First-principles data

We ran GGA-PBEsol on monoclinic Ba1 Ca3 O5 Sr1 (space group Cm, no. 8) and found that its mean electronic dielectric constant ε∞ is 4.009 and its mean long-wavelength refractive index is 2.002.
We ran LDA on rhombohedral Ba1 Br3 H3 O3 Sr2 (space group R3, no. 146) and found that its mean electronic dielectric constant ε∞ is 3.259, its mean long-wavelength refractive index is 1.805 and its optical birefringence (extraordinary minus ordinary) is -0.050.
We ran r²SCAN on rhombohedral Ge1 O6 Pb3 (space group R-3, no. 148) (in the Pb3SnO6 lattice) (remark: doubtful) and found that its mean electronic dielectric constant ε∞ is 9.407 and its mean long-wavelength refractive index is 3.067.
We ran r²SCAN on Ca2BrF3 (space group Pn-3m) and found that its mean electronic dielectric constant ε∞ is 2.519, its mean long-wavelength refractive index is 1.587 and its optical birefringence (extraordinary minus ordinary) is 0.000.
When monoclinic Cd1 Hg2 Mg1 S4 (space group Pm, no. 6) is calculated with r2SCAN+D3(BJ)-ATM (remark: doubtful), the mean electronic dielectric constant ε∞ is 6.107 and the mean long-wavelength refractive index is 2.471.
When monoclinic Au2 Cd1 Se2 Si1 Te2 (space group C2, no. 5) is calculated with GGA-PBEsol (remark: doubtful), the mean electronic dielectric constant ε∞ is 13.60 and the mean long-wavelength refractive index is 3.687.
When monoclinic Al1 Ga2 O7 P1 (space group Cm, no. 8) is calculated with BLYP, the mean electronic dielectric constant ε∞ is 3.145 and the mean long-wavelength refractive index is 1.774.
When rhombohedral Ga1 Ge4 In3 O14 (space group R-3m, no. 166) is calculated with GGA-PBEsol (remark: doubtful), the mean electronic dielectric constant ε∞ is 4.885 and the mean long-wavelength refractive index is 2.210.
We ran r²SCAN on Fr4SeS5 (space group Cm) and found that its mean electronic dielectric constant ε∞ is 3.748 and its mean long-wavelength refractive index is 1.936.
When HgN2 (space group C2/m) is calculated with r²SCAN (remark: doubtful: two programs disagree under PBEsol), the mean electronic dielectric constant ε∞ is 4.688 and the mean long-wavelength refractive index is 2.165.
When CdTe (F-43m) is measured, the electronic permittivity is 7.3 and the refractive index is 2.69 (single crystal, typical value). We ran GGA-PBEsol on rhombohedral CdTe (cadmium(II) telluride) (space group R3m, no. 160) (remark: doubtful) and found that its mean electronic dielectric constant ε∞ is 8.906 and its mean long-wavelength refractive index is 2.984.
We ran GGA-PBEsol on SrTa2S5O (space group Cm) (remark: doubtful) and found that its mean electronic dielectric constant ε∞ is 8.633 and its mean long-wavelength refractive index is 2.938.
When Rb3NaI8 (space group Cm) is calculated with r²SCAN, the mean electronic dielectric constant ε∞ is 4.651 and the mean long-wavelength refractive index is 2.157.
We ran GGA-PBEsol on Cd2HgSnS4 (space group Pmm2) (remark: doubtful) and found that its mean electronic dielectric constant ε∞ is 8.072 and its mean long-wavelength refractive index is 2.841.
When monoclinic Al4 Ga1 In1 P2 Sb4 (space group Cm, no. 8) is calculated with GAM (remark: doubtful), the mean electronic dielectric constant ε∞ is 12.36 and the mean long-wavelength refractive index is 3.516.
When SrLuAgSe3 (space group C2/m) is calculated with r²SCAN (remark: doubtful), the mean electronic dielectric constant ε∞ is 6.763 and the mean long-wavelength refractive index is 2.601.
We ran GGA-PBEsol on CdZn3Te4 (space group P-4m2) (+1.6% biaxial strain in the (001) plane, other dimensions held) (remark: doubtful) and found that its mean electronic dielectric constant ε∞ is 9.245 and its mean long-wavelength refractive index is 3.041.
We ran GGA-PBEsol on rhombohedral Cd2 S2 Se3 Zn3 (space group R3m, no. 160) (remark: doubtful) and found that its mean electronic dielectric constant ε∞ is 7.213 and its mean long-wavelength refractive index is 2.686.
When orthorhombic Al1 Cs1 Se2 (space group Ama2, no. 40) is calculated with GGA-PBEsol, the mean electronic dielectric constant ε∞ is 3.724 and the mean long-wavelength refractive index is 1.930.
We ran r²SCAN on trirutile zinc tantalate (ε = +3% along [001], all other strain components zero) and found that its mean electronic dielectric constant ε∞ is 5.134, its mean long-wavelength refractive index is 2.266 and its optical birefringence (extraordinary minus ordinary) is 0.087.
We ran AM05 on tetragonal Ge1 O4 Sn1 (space group I4_1md, no. 109) (remark: doubtful) and found that its mean electronic dielectric constant ε∞ is 4.371 and its mean long-wavelength refractive index is 2.091.
We ran GGA-PBEsol on monoclinic Ga1 In3 S2 Se4 (space group Cm, no. 8) and found that its mean electronic dielectric constant ε∞ is 5.587 and its mean long-wavelength refractive index is 2.364.
We ran r2SCAN+D3(BJ) on monoclinic ZnMoO4 (zinc molybdenum oxide) (space group P2_1/c, no. 14) (-0.5% isotropic strain within the (001) plane) (remark: doubtful: the cell may not be fully relaxed) and found that its mean electronic dielectric constant ε∞ is 2.315.
When monoclinic As1 Ba3 Br2 Sb1 Sr1 (space group Pm, no. 6) is calculated with r²SCAN (remark: doubtful), the mean electronic dielectric constant ε∞ is 5.539 and the mean long-wavelength refractive index is 2.353.
When monoclinic Ge1 Li2 S2 Se2 Sr1 (space group C2, no. 5) (+2% isotropic strain within the (001) plane) is calculated with r2SCAN+D3(BJ), the mean electronic dielectric constant ε∞ is 4.849 and the mean long-wavelength refractive index is 2.202.
We ran HLE16 on triclinic Al3 As4 Cd4 Ga1 O4 (space group P1, no. 1) (remark: doubtful) and found that its mean electronic dielectric constant ε∞ is 6.657 and its mean long-wavelength refractive index is 2.580.
We ran r2SCAN+D3(BJ)-ATM on orthorhombic BeSiN2 (space group Pna21) and found that its mean electronic dielectric constant ε∞ is 4.271 and its mean long-wavelength refractive index is 2.067.
We ran r2SCAN+D3(BJ) on monoclinic Y2Se3 (diyttrium triselenide) (space group C2/m, no. 12) and found that its mean electronic dielectric constant ε∞ is 6.276 and its mean long-wavelength refractive index is 2.505.
We ran GGA-PBEsol on rhombohedral Ag2 I6 In1 Y1 (space group R3, no. 146) and found that its mean electronic dielectric constant ε∞ is 6.488 and its mean long-wavelength refractive index is 2.547.
We ran r²SCAN on trigonal Ba2 Ca1 O9 Sr1 Ta2 (space group P-3m1, no. 164) and found that its mean electronic dielectric constant ε∞ is 4.140, its mean long-wavelength refractive index is 2.035 and its optical birefringence (extraordinary minus ordinary) is -0.028.
We ran r²SCAN on monoclinic Cu1 S1 Se2 Sn1 Y1 (space group Cc, no. 9) and found that its mean electronic dielectric constant ε∞ is 8.831 and its mean long-wavelength refractive index is 2.972.
We ran AM05 on tetragonal MgAl2S4 (magnesium thioaluminate) (space group P-42m, no. 111) and found that its mean electronic dielectric constant ε∞ is 4.523, its mean long-wavelength refractive index is 2.127 and its optical birefringence (extraordinary minus ordinary) is -0.088.